{"formula": "GdSr2O4", "sg": "Pbam, no. 55", "case": "absolute temperature 300 K", "xc": "r2SCAN meta-GGA", "lattice thermal conductivity [W/m-K]": 5.4, "lattice contribution to thermal conductivity in the isotopically pure limit [W/m-K]": 5.4, "κL at 100 nm grain size [W/m-K]": 3.8, "phonon thermal diffusivity [mm²/s]": 2.4, "constant-volume heat capacity [MJ/(m³ K)]": 2.26, "anharmonic linewidth/frequency (heat-capacity-weighted, %)": 2.1}
{"formula": "Ru2NiSr6O12", "sg": "C2/m, no. 12", "case": "absolute temperature 300 K", "xc": "r2SCAN+U", "lattice thermal conductivity [W/m-K]": 3.5, "lattice contribution to thermal conductivity in the isotopically pure limit [W/m-K]": 3.5, "κL at 100 nm grain size [W/m-K]": 2.6, "phonon thermal diffusivity [mm²/s]": 1.4, "constant-volume heat capacity [MJ/(m³ K)]": 2.49, "anharmonic linewidth/frequency (heat-capacity-weighted, %)": 2.8}
{"formula": "MgTeO4", "sg": "P21/c, no. 14", "case": "absolute temperature 300 K", "xc": "r2SCAN meta-GGA", "lattice thermal conductivity along the a axis [W/m-K]": 14, "phonon thermal conductivity along b [W/m-K]": 18, "phonon thermal conductivity parallel to c [W/m-K]": 25}
{"formula": "InMg2AgS4", "sg": "I-42m, no. 121", "case": "absolute temperature 300 K", "xc": "r2SCAN meta-GGA", "lattice thermal conductivity along the a axis [W/m-K]": 3.5, "phonon thermal conductivity along b [W/m-K]": 3.5, "phonon thermal conductivity parallel to c [W/m-K]": 2.3}